DFT results

[HSE06-D3(BJ)//r2SCAN+rVV10 with a ωB97M-V cluster correction] β-Si3N4(0001) with 6.0 NH2 and 6.0 NH per nm², etch step (*N)2SnF2 + HCl(g) → (*N)SnClF2 + *NH (HCl breaking the Sn-N back bond; once the site has reacted with 1 HF; Sn in place of the reacting Si atom; the site also has a dative bond to *NH2), 1.50 nm² cell (remark: r2SCAN+rVV10 missed its lab check on barriers; a higher saddle may lie on the way; a lower adsorbed state, with the proton already passed, may exist; a proton is already shared or passed in the adsorbed state): energy barrier from the adsorbed reactants to the transition state = 2.90 eV